Calculated properties

Calculations on a sheet of CoTe2 (P-3m1) (3 layers) with rev-vdW-DF2 yield a density of states within about 0.2 eV of the Fermi level of 0.553 states/eV per atom. With GGA-PBEsol, we obtain for a thin film exposing the (110) face of AlNi (roughly 14 Å in thickness, outermost Al sites occupied by Pt) a density of states within about 0.2 eV of the Fermi level of 0.560 states/eV per atom. Calculations on Co2LaGe2 (101) (I4/mmm) (11.4-Å-thick slab) with revPBE yield a density of states within about 0.2 eV of the Fermi level of 0.974 states/eV per atom. With PBE+rVV10L, we obtain for Nb2AsP (Imm2) (remark: doubtful) a density of states within about 0.2 eV of the Fermi level of 0.183 states/eV per atom. Calculations on NiSi (Pmmn) with GGA-PBEsol yield a density of states within about 0.2 eV of the Fermi level of 0.270 states/eV per atom and a mean Fermi velocity of 5.753 10⁵ m/s. With r²SCAN, we obtain for MoGeSi (010) (Fdd2) (11.0-Å-thick slab) a density of states within about 0.2 eV of the Fermi level of 0.558 states/eV per atom. Calculations on SnAuCu (001) (I4/mmm) (13.0-Å-thick slab) with WC yield a density of states within about 0.2 eV of the Fermi level of 0.341 states/eV per atom. With GGA-PBE, we obtain for ε-InAu3 (100) (9.4-Å-thick slab) a density of states within about 0.2 eV of the Fermi level of 0.357 states/eV per atom. Calculations on Pd2LaSb2 (100) (P4/nmm) (4.6-Å-thick slab) with r²SCAN yield a density of states within about 0.2 eV of the Fermi level of 0.482 states/eV per atom. Calculations on a 2D form of YLaTe6 (Amm2) (2-layer stack) with LDA yield a density of states within about 0.2 eV of the Fermi level of 0.239 states/eV per atom. Calculations on Al2CuNi (110) (P4/mmm) (6.2-Å-thick slab) with GGA-PBE yield a density of states within about 0.2 eV of the Fermi level of 0.412 states/eV per atom. Calculations on tetragonal CsO2 (001) (17.9-Å-thick slab) with PBE+D3(BJ) yield a density of states within about 0.2 eV of the Fermi level of 2.187 states/eV per atom. With GGA-PBE, we obtain for D022-Ga3Ti (I4/mmm) a density of states within about 0.2 eV of the Fermi level of 0.374 states/eV per atom and a mean Fermi velocity of 5.408 10⁵ m/s. Calculations on NiBaS2 (P4/nmm) with vdW-DF-cx yield a density of states within about 0.2 eV of the Fermi level of 0.460 states/eV per atom. With GGA-PBEsol, we obtain for Ti3Hf2N5 (Immm) a density of states within about 0.2 eV of the Fermi level of 0.360 states/eV per atom. Calculations on AuCu3-type Sn3Y (111) (Pm-3m) (8.1-Å-thick slab) with PW91 yield a density of states within about 0.2 eV of the Fermi level of 0.493 states/eV per atom.